Computed values

rev-vdW-DF2 predicts that an ordered monolayer of the thiol C8H18S (R-SH → RS* + ½ H2, R = octyl) on bare β-Mo2N(001) (areal density 5.54 nm⁻², 1-molecule supercell) (remark: not checked against measurements; r2SCAN+rVV10's magnetism here may be an artefact; the uncoated surface has a lower, rebuilt form) has a ΔE_rxn per molecule (vs uncoated surface + gas, negative if favourable) of -2.57 eV and an areal reaction energy ΔE/A (uncoated surface and gas as reference, ΔE < 0 favorable) of -14.2 eV/nm². HSE06-D3(BJ)//r²SCAN+rVV10 predicts that the reaction Zr(C2H5)* + F* + C2H6(g) → Zr(C2H5)2* + HF(g) at a top Zr atom (originally bonded to 6 F; already out on the surface, 6.4 Å from its lattice site) on fluorinated m-ZrO2(-111) with 18.0 F/nm² (1.33 nm² cell of a rebuilt version of the surface) (remark: not checked against measurements; includes a rearrangement of the surface; the surface has many rebuilt forms, and lower ones may exist; the surface is metastable, as it has a lower form) has a ΔE_rxn for the ligand-uptake step of 2.36 eV. DD-r²SCAN gives the point defect Al(Sc) in cubic Sc2O3 (6-fold O-coordinated Sc site, mean distance 2.12 Å, total magnetic moment 1 μB for q = +1 and 0 μB for q = 0, metastable configuration for q = +1) (remark: the host itself traps this carrier about as well) a (1+/0) CTL above the VBM of 0.90 eV and a (1+/0) CTL below the CBM of 5.81 eV. ωB97M-V/SMD//B3LYP-D4 predicts that the cleavage of the Si-N bond in Si(NH2)F2-NHSiH3 (Si3N4 cluster model) by aqueous F⁻ in the presence of NH4⁺ (associative mechanism, 3 additional explicit waters, preformed etchant complex at 1 mol/L) (remark: this method missed its lab check) has a G(reactant complex) − G(separated reactants) at 25 °C of 24.3 kJ mol⁻¹, a ΔG of the first intermediate (adduct) vs. separated reactants at 25 °C of -9.3 kJ mol⁻¹, a Gibbs free energy of the second transition state (H transfer) relative to the separated reactants at 25 °C of 3.8 kJ mol⁻¹, a relative free energy at 25 °C of the adduct formed as the second intermediate, with the sum of the isolated reactants set to zero of -15.6 kJ mol⁻¹, a Gibbs energy at 25 °C of the third activated complex (formation of the Si–O bond and transfer of hydrogen) taking the separated reactants as zero of 12.0 kJ mol⁻¹ and an Int3 adduct free energy vs. free reactants (25 °C) of -30.2 kJ mol⁻¹. RPBE//r²SCAN+rVV10 gives the ligand transfer F* + AlCl(CH3)2 → CH3* + AlFCl(CH3), which hands CH3 to a top La atom (originally bonded to 9 F; already with 1 CH3 in place of as many F) on (0001) LaF3 surface (cell area 1.33 nm²) (remark: r2SCAN+rVV10 missed its lab check on barriers; a higher saddle may lie on the way; a lower path may exist) an activation energy from the adsorbed state of 2.14 eV, a transition state energy with respect to the separated reactants of 1.61 eV and a barrier for the reverse step, starting from the adsorbed products of 0.66 eV. r²SCAN on r²SCAN+rVV10 geometries gives a C atom (in C2H6In; bonded to 3 H and In; one of 2 alike) of reacted InMe3 (split into C2H6In (on O) and CH3 (on Al)) on bare amorphous Al2O3 (coverage 0.90 per nm²) (remark: one small patch, and a learned potential made the glass; other products may be lower) an atoms-in-molecules (AIM) charge on C in the ground state of -0.36 e, a final-state Bader charge of C, including the core-hole charge of -1.20 e and an increase in the adsorbate's Bader electron population with the core hole (an overestimate of the charge transfer) of 0.12. RPBE//r²SCAN+rVV10 gives the reaction Ga(CH3)2* → GaCH3* + CH3* (decomposition of an adsorbed fragment; the group's CH3 moves to a surface In atom that is three or more bonds from its site, and its Ga atom bonds to a surface N atom that is two bonds from its site) at two bonded surface atoms (In-H and N-Ga(CH3)2) on InN (10-10) surface, otherwise clean (surface supercell of 1.61 nm²) (remark: r2SCAN+rVV10 missed its lab check on barriers) an E_a of 0.48 eV and a reverse barrier height E_b,rev of 0.63 eV. LAK on r²SCAN geometries predicts that an O atom (bonded to 3 In; 3.68 Å from the defect) at interstitial H (charge +1; as a hydroxyl; nearest metals Ga at 2.4 Å, In at 2.6 Å, In at 2.7 Å, In at 2.9 Å and In at 3.1 Å) in a-InGaO (In:Ga = 3:1) (remark: such values missed their lab check; a learned potential made the glass; the sign means little, as η is near 1) has a ¹⁷O quadrupole coupling C_Q (eQV_zz/h) of -1.68 MHz. rev-vdW-DF2 gives atomic silicon adsorbed on rhodium (100) a Bader charge on the adsorbate (net) of 0.76 e, a ΔΦ (after minus before adsorption) at one adsorbate per 1.16 nm² of -0.05 eV and a highest unscaled harmonic adsorbate frequency ω_max of 279 1/cm. r²SCAN-D4//ωB97X-D3(BJ) predicts that the gas-phase ion-pair formation e⁻ + CoCp(CO)(NCMe) → CoCp(CO)⁻ + MeCN⁺ + e⁻ (NCMe: acetonitrile) (remark: not checked against measurements; the double hybrid and the other functionals disagree; a ground state's spin is unsure) has an E_th (thermochemical, 0 K) of 11.51 eV. r²SCAN-D4//ωB97X-D3(BJ) gives the gas-phase dissociation Nb(CF3)Cl4 → NbCl4 + CF3 (remark: not checked against measurements) a bond dissociation energy at 0 K of 1.52 eV. PBEsol gives the band of the C-H stretch of CH bonded to two C and Ru (5 modes per cell) at the reacting site after the step Si-H* + RuCp2 → Si-Ru(C5H5)* + CpH on Si(100)-(2×1)-H phase with all dimers doubly occupied as H–Si–Si–H (simulation cell of 1.2 nm²) (remark: not checked against measurements; the product may have lower forms) an infrared intensity per cell for polarization perpendicular to the surface of 0.6 km/mol. rev-vdW-DF2//r²SCAN+rVV10 gives Cl2 adsorbate on a fluorinated m-ZrO2(-111) slab, 18.0 F atoms/nm² (molecularly adsorbed at 0.75 per nm²) (remark: not checked against measurements; the surface is metastable, as it has a lower form) an adsorption energy, negative when adsorption is favourable of -0.28 eV. HSE06 ΔSCF on r²SCAN+rVV10 geometries predicts that a Ru atom (in a molecule with no bond to the surface; bonded to 10 C) of intact adsorbed Ru(EtCp)2 on hydroxylated monoclinic HfO2(-111) surface (2.3 terminal OH/nm², 2.3 bridging OH/nm²) (areal coverage of 0.76 per square nanometer) (remark: its lab check passed, but had no case like this; its calibration, in a metal, may not carry over; less sure for a transition metal in a compound) has an E_B(Ru 3d5/2) (adsorbate-free surface E_vac = 0, calibrated to one experimental line) of 285.20 eV. r²SCAN+rVV10//rev-vdW-DF2 predicts that a CO overlayer on Al-terminated D023-ZrAl3(110) (A = 1.47 nm²) (remark: not checked against measurements; at best metastable in rev-vdW-DF2; a forced packing, past saturation) has an E_ads per adsorbate at 14.3 nm⁻² (average, negative = bound) of -0.59 eV and an E_ads per adsorbate at 16.3 nm⁻² (average, negative = bound) of -0.43 eV. ωB97M-V/C-PCM//B3LYP-D4 predicts that the NH3-assisted Si-O hydrolysis step in aqueous etching of SiO2 (modeled by the Si(OSiH3)3-OH cluster) (3 added explicit waters, c(etchant) = 1 mol/L, along the associative path) (remark: this method missed its lab check; the change with temperature is unreliable) has a log10 k (Eyring, per bond, k in s⁻¹, 80 °C, 1 M etchant) of 1.7. r²SCAN+rVV10 predicts that (B + Ta)-doped rutile TiO2 (16-f.u. cell, Ti sites substituted with 1 B and 1 Ta) (most favorable arrangement found, P1 symmetry, no external stress) (remark: not checked against measurements; the rutile cell can't hold a distortion that may lower it) has a maximum deviation of oxygen from its ideal crystallographic position of 0.31 Å. r2SCAN predicts that vanadium at the Σ3 (112)[1-10] symmetric tilt grain boundary in fcc copper (solute swapped for a Cu atom 2.0 Å from the plane of the boundary, one per 0.63 nm² of boundary area) (remark: this method missed its lab check) has a solute binding energy relative to a substitutional site in bulk Cu, negative if bound of 0.08 eV. r2SCAN predicts that a Zn atom (bonded to 4 O; 3.43 Å from the defect) at interstitial H (charge -1; as a hydroxyl; nearest metals Zn at 2.5 Å, Zn at 2.7 Å, In at 2.8 Å, Zn at 2.8 Å and In at 3.1 Å) in a-InZnO (In:Zn = 1:2) (remark: such values missed their lab check; a learned potential made the glass; it may ionize in a larger cell; metals trap two of the electrons, and in HSE06 such forms are almost never as stable as charge +1; includes a lasting rearrangement of the glass) has a ⁶⁷Zn NMR quadrupolar coupling parameter C_Q of 21.4 MHz and a quadrupolar asymmetry of 0.46. r2SCAN gives an In atom (bonded to 5 O at 2.07 to 2.23 Å) (the higher in coupling of 2 such) in a-InZnO (In:Zn = 2:1) (defect-free quenched configuration #5) (remark: such values missed their lab check, which had only other elements; a learned potential made the glass) a ¹¹⁵In quadrupole coupling C_Q (eQV_zz/h) of -202 MHz and a quadrupolar asymmetry of 0.59. r²SCAN ΔSCF on r²SCAN+rVV10 geometries predicts that a Si atom (bonded to 3 O and C) of intact adsorbed Si(nPr)(OMe)3 on bare Ru(0001) (coverage 0.63 per nm²) (remark: its lab check passed, but had no case like this) has a Si 2p3/2 core-level binding energy relative to E_F (calibrated against one experimental peak) of 102.55 eV. r2SCAN predicts that O interstitial near the amorphous La2O3/amorphous SiO2 interface (depth 3.3 Å in a-La2O3 from interface 1, q = 0: 3 La and 1 O neighbours, q = -2: 4 La neighbours, E_F = E_VBM(a-La2O3), referenced to gas-phase O2) (remark: one site in one model; the defect moves or rebonds away from this site; not converged with the cell's size; not checked against measurements) has a formation energy, charge state -2 of 1.33 eV. r2SCAN gives a Ga atom (bonded to 4 O; 3.62 Å from the defect) at an O vacancy holding two H (charge +2; as one H on metal and a hydroxyl; the missing O was bonded to 2 Ga and 2 Zn; nearest metals Ga at 1.7 Å, Ga at 2.3 Å, Zn at 2.4 Å, Zn at 2.5 Å and Ga at 3.5 Å) in a-GaZnO (Ga:Zn = 2:1) (remark: such values missed their lab check; a learned potential made the glass) a quadrupole interaction constant C_Q of the ⁷¹Ga nucleus of -14.1 MHz and a quadrupolar asymmetry of 0.81. HSE06 ΔSCF on r²SCAN geometries gives As on Si's site next to Mg on Si's site in 4H-SiC (space group P63mc) (4H polytype, charge -1, on the Si site with 4 C at 1.88 to 1.89 Å, atom: Mg with 4 C at 2.07 to 2.09 Å, part of the defect) (remark: such values missed their lab check, which had only other elements; the frozen core may make Mg's shifts 10 to 20% too large) a Mg 2p core-level binding energy shift relative to substitutional Mg on the Si site in charge state -2 of 0.42 eV. HSE06 predicts that the H(i)–F(O) complex in cubic Y2O3 (charge -1, spin 1/2, about C1 symmetry, nucleus: Y with 6 O at 2.24 to 2.38 Å, 3.66 Å from the atom with the most spin) (remark: hardly checked against measurements for such a metal; the orbital term is left out, and may be large; the isotropic part lacks core polarization) has a ⁸⁹Y isotropic hyperfine coupling constant of -23.8 MHz and an Y-89 axial HFCC b (A∥ = a_iso + 2b) of -3.09 MHz. ωB97M-V//r²SCAN+rVV10 gives the reaction OH* + tBuOH → OtBu* + H2O (surface group's replacement) on hydroxylated h-La2O3(0001) with 10.0 OH/nm² (surface supercell of 1.20 nm²) (remark: not checked against measurements) a precursor-state adsorption energy before reaction (negative = bound) of -1.12 eV. r2SCAN predicts that the F(O)–C(O) complex in low quartz (SiO2) (spin magnetic moments of 1 and 0 μB in charge states +2 and +1, respectively, metastable in charge state +1) (remark: one charge is never the lowest (negative U); a lower electronic state was found; the pair isn't bound at some charges; one vibration describes it poorly; such values missed their lab check) has a dimensionless Huang–Rhys coupling constant S for the defect relaxing in charge state +2 from its charge +1 geometry of 40, a ħΩ (charge +2, +2/+1 configuration coordinate) of 47 meV, a dimensionless Huang–Rhys coupling constant S for the defect relaxing in charge state +1 from its charge +2 geometry of 56, a ħΩ (charge +1, +2/+1 configuration coordinate) of 38 meV and a photoluminescence linewidth at 0 K for recombination of a conduction-band electron with the defect in charge state +2 of 0.57 eV. PBEsol ΔSCF on r²SCAN+rVV10 geometries predicts that an Al atom (in C2H6Al; bonded to 2 C, and to 2 As of the surface) of the adsorbed product of the step AlMe3 → AlMe2* + Me* on bare, unpassivated (110) GaAs (areal coverage of 0.74 per square nanometer) (remark: its lab check passed, but had no case like this; its calibration, in a metal, may not carry over; the product may have lower forms) has an E_B(Al 2p3/2) (adsorbate-free surface E_vac = 0, calibrated to one experimental line) of 77.90 eV. PBE0-D3(BJ)/SMD//B3LYP-D4 gives the aqueous cleavage of the Si-Si bond of Si(OH)3-SiH2PH2 (a cluster model of phosphorus-doped silicon) by F⁻ (3 added explicit waters, c(etchant) = 1 mol/L, along the associative path) (remark: this method missed its lab check; the change with temperature is unreliable) a log10 k (Eyring, per bond, k in s⁻¹, 80 °C, 1 M etchant) of 4.1. HSE06 gives Ag on C's site in C (space group Fd-3m) (charge -2, spin 1/2, about Cs symmetry) an integrated spin density summed over all Ag sites of 0.23 electrons and an integrated spin density summed over all C sites of 0.77 electrons. r²SCAN with HSE06 band edges predicts that Ir on Ta's site in Aurivillius-phase SrBi2Ta2O9 (space group Cmc21) (remark: a charge may not be stable; the carriers may be the host's own) has a maximum stable charge state of 4 e. r²SCAN+rVV10 predicts that rutile-type TiO2 with 1 substitutional Al on the Ti sublattice and 1 interstitial H per 8-formula-unit cell (lowest-energy configuration found, (101) film coherently strained to RuO2, space group P1, ideal rutile axes) (remark: not checked against measurements; for one orientation of the dopants; the film keeps a shear from its dopants' order; undoped rutile TiO2 comes out much too soft; includes local shifts around the defects) has a point-charge polarization with formal ionic charges of 8.7 μC/cm².